| crystal | space group | method | bulk elastic modulus [GPa] |
|---|---|---|---|
| rhombohedral ZnGaSbTe | R3m | DFT-PBEsol | 50 |
| tetragonal AuInGa₂ | P4/mmm | DFT-PBEsol | 64 |
| monoclinic SrZrP₂O₈ | C2/m | DFT-PBEsol | 63 |
| CaGa2S3Se | P1 | SevenNet-l3i5 (machine-learned potential) | 25 |
| Cs2ZrCl6 | P-3m1 | HSE12+SOC | 10 |
| rhombohedral CdGaSbS | R3m | PET-MAD-S 1.6 (machine-learned potential) | 51 |
| tetragonal ScAsSe | I4/mmm | SOGGA11 | 96 |
| orthorhombic W₂MoAl | Ama2 | DFT-PBEsol | 258 |
| Ga3AlSb3As | Pm | DFT-PBEsol | 55 |
| ZrTaNb2 | Fm-3m | DFT-PBEsol | 161 |
| tetragonal Cd₃WN₄ | I4̄2m | DFT-PBEsol | 130 |
| trigonal Be₃Cd₃SeTe₅ | P3m1 | DFT-PBEsol | 48 |